Calculated properties

Q: What does r2SCAN+rVV10 give for an m-Hf₀.₅Zr₀.₅O₂ (-111) slab in vacuum (P21/c, 6 cation layers) (Hf and Zr in alternate planes, bare, doped with 1 Ce for Hf per 44 Å² cell, dopants in the second cation layer) (remark: not checked against measurements)?
A: The ECN_av(Ce) is 6.7, the average nearest-neighbor bond length of Ce is 2.246 Å, the average net Bader charge per Ce atom is 2.39 e and the average change in bond vectors far from the dopants is 0.01 Å.